Calculated properties

Task: estimate the LAK ΔSCF on r2SCAN geometries result for the nearest metal to an H on metal at an O vacancy holding one H (charge -1; with two electrons trapped on metals) in In-Ga-Zn oxide (amorphous, 5:1:6 metal atomic ratio) (remark: not checked against measurements; a learned potential made the glass; without the cell's charged background, about 0.2 eV higher per unit of positive charge; most sites may ionize in a larger cell; some sites aren't minima in HSE06; some sites include a lasting rearrangement of the glass; most sites are probably less stable than at charge +1).
Answer: avg. ΔBE(Zn 2p) (13 Zn sites, vs. mean Zn BE of the defect-free film) 0.14 eV, lowest Zn 2p binding energy shift among 13 Zn sites with respect to the Zn average in the defect-free film -0.14 eV and Zn 2p core-level binding energy shift relative to the Zn average in the defect-free film (maximum over 13 sites where the atom is Zn) 0.44 eV

Task: estimate the rev-vdW-DF2//r2SCAN+rVV10 result for the reaction H2O → OH* + H* (dissociative adsorption) on uncovered β-Ga2O3(010) (1.37 nm² cell) (remark: not checked against measurements).
Answer: adsorption energy prior to reaction, negative for binding -1.53 eV, reaction energy relative to the separated reactants -1.62 eV and reaction energy ΔE, separated reactants → product, at the most favorable site found -2.35 eV

Task: estimate the HSE result for the F-decorated V_O near the interface of HfO2/SiO2/Si(001), model 2 (0.0 Å into the Si from interface 1, the upper (001) face of Si against SiO2) (remark: one site in one model; shallow levels aren't counted).
Answer: thermodynamically stable charge state with the Fermi level at the Si valence band maximum 1 e and q(EF = EC), Si -1 e

Task: estimate the G0W0@ωB97X-D3(BJ)//ωB97X-D3(BJ) result for gaseous Sb(SiMe3) (name: (trimethylsilyl)antimony) (remark: not checked against measurements).
Answer: binding energy of occupied level 1 counted down from the HOMO, degenerate levels counted once 8.2 eV, binding energy of occupied level 2 counted down from the HOMO, degenerate levels counted once 8.5 eV, binding energy of occupied level 3 counted down from the HOMO, degenerate levels counted once 9.1 eV, binding energy of occupied level 4 counted down from the HOMO, degenerate levels counted once 11.1 eV, binding energy of occupied level 5 counted down from the HOMO, degenerate levels counted once 13.8 eV and binding energy of occupied level 6 counted down from the HOMO, degenerate levels counted once 13.9 eV